Simulation summary

monoclinic AuPTe in Cm, +1.2% strain applied along the [010] axis | MGGAC | density of states within about 0.2 eV of the Fermi energy: 0.245 states/eV per atom